At the GGA-PBEsol level, LiNi2P2 (space group I4/mmm) (+1.5% biaxial strain in the (001) plane) shows a density of states within about 0.2 eV of the Fermi level of 0.487 states/eV per atom, an energy relative to the unstrained cell of 3.400 meV/atom and a mean in-plane stress, positive in tension of 2.912 GPa. At the LDA level, MnFeAl2 (space group P4/mmm) (+2% biaxial strain in the (100) plane, other dimensions held) shows a density of states within about 0.2 eV of the Fermi level of 0.895 states/eV per atom, a mean Fermi velocity of 2.498 10⁵ m/s, a spin polarisation near the Fermi level of -45.51 % and a largest spin moment on one atom of 2.095 μB. According to HSEsol, LiZrSe2 (space group P-3m1) (-0.75% uniaxial strain along [0001]) has a density of states within about 0.2 eV of the Fermi level of 0.342 states/eV per atom, a mean Fermi velocity of 6.117 10⁵ m/s, an energy relative to the unstrained cell of 0.280 meV/atom and a uniaxial stress, positive in tension of -0.683 GPa. At the LDA level, MoNi (space group Pmma) (on the lattice of MoIr) shows a density of states within about 0.2 eV of the Fermi level of 1.064 states/eV per atom and a mean Fermi velocity of 2.788 10⁵ m/s. At the r2SCAN+rVV10 level, Sr2Cu2HgO2Se2 (space group I4/mmm) shows a density of states within about 0.2 eV of the Fermi level of 0.049 states/eV per atom. At the TM level, WV3C4 (space group Amm2) (remark: doubtful: the cell isn't fully relaxed) shows a density of states within about 0.2 eV of the Fermi level of 0.732 states/eV per atom. At the LAK level, SrHfPt (space group P4/nmm) shows a density of states within about 0.2 eV of the Fermi level of 0.912 states/eV per atom. According to r²SCAN, Sc3Ru2Ir (space group P4/mmm) (on the lattice of Sc3Ru2Ni) has a density of states within about 0.2 eV of the Fermi level of 0.503 states/eV per atom, a Drude plasma energy (along c) of 6.683 eV, a resistivity times mean free path, ρλ (mean over directions) of 8.908 10⁻¹⁶ Ω m², a resistivity times mean free path, ρλ (in the basal plane) of 8.901 10⁻¹⁶ Ω m² and a resistivity times mean free path, ρλ (along c) of 8.924 10⁻¹⁶ Ω m². At the HSE06 level, ordered YHg0.75Zn0.25 (space group P4/mmm) (at 8 GPa) shows a density of states within about 0.2 eV of the Fermi level of 0.580 states/eV per atom. At the optPBE-vdW level, Ca2AuPd (space group P4/mmm) shows a density of states within about 0.2 eV of the Fermi level of 0.452 states/eV per atom and a mean Fermi velocity of 6.607 10⁵ m/s. At the optB88-vdW level, YZrCu2Al2 (space group P-6m2) (on the lattice of YZrCu2Ga2) shows a density of states within about 0.2 eV of the Fermi level of 0.802 states/eV per atom. According to GGA-PBEsol, InAuSb2 (space group Pmm2) (remark: doubtful: the cells may differ in a second way, such as a distortion that only some of them made, so their differences needn't come from the stated change) has a density of states within about 0.2 eV of the Fermi level of 0.434 states/eV per atom and a mean Fermi velocity of 9.271 10⁵ m/s. According to r2SCAN+D3(BJ), AuSbAs2 (space group I-42d) has a density of states within about 0.2 eV of the Fermi level of 0.188 states/eV per atom. According to r²SCAN, LaZnGa2Al4 (space group P4/mmm) has a density of states within about 0.2 eV of the Fermi level of 0.322 states/eV per atom. According to GGA-PBEsol, LuB2C2 (space group P4/mbm) has a density of states within about 0.2 eV of the Fermi level of 0.155 states/eV per atom. According to HSE06, CuCd (space group Pnma) (on the lattice of PdCd) has a density of states within about 0.2 eV of the Fermi level of 0.252 states/eV per atom. According to vdW-DF2, EuMn2Sb2 (space group P3m1) has a density of states within about 0.2 eV of the Fermi level of 1.089 states/eV per atom, a spin polarisation near the Fermi level of 69.33 % and a largest spin moment on one atom of 6.599 μB. According to LDA, LuNi (space group Pm-3m) has a density of states within about 0.2 eV of the Fermi level of 0.603 states/eV per atom and a mean Fermi velocity of 6.699 10⁵ m/s. At the GGA-PBEsol level, ruthenium sesquisilicide (space group P-3m1) shows a density of states within about 0.2 eV of the Fermi level of 0.519 states/eV per atom, a Drude plasma energy (mean over directions) of 5.717 eV, a Drude plasma energy (in the basal plane) of 5.947 eV, a Drude plasma energy (along c) of 5.228 eV, a resistivity times mean free path, ρλ (mean over directions) of 9.252 10⁻¹⁶ Ω m² and a resistivity times mean free path, ρλ (in the basal plane) of 8.656 10⁻¹⁶ Ω m². At the LDA level, Nb3Se2Te4 (space group P3m1) (at 1 GPa) shows a density of states within about 0.2 eV of the Fermi level of 0.982 states/eV per atom. According to rVV10, Hf3S2Se3Te (space group Cm) (on the lattice of Mo3S2Se3Te) has a density of states within about 0.2 eV of the Fermi level of 0.555 states/eV per atom. At the HSE06 level, ZrTaRu (space group I4mm) shows a density of states within about 0.2 eV of the Fermi level of 0.289 states/eV per atom and a mean Fermi velocity of 7.280 10⁵ m/s. According to HSE06, Au3Cu (space group P4/mmm) has a density of states within about 0.2 eV of the Fermi level of 0.203 states/eV per atom. At the vdW-DF3-opt1 level, TaW5 (space group Cmmm) shows a density of states within about 0.2 eV of the Fermi level of 0.392 states/eV per atom.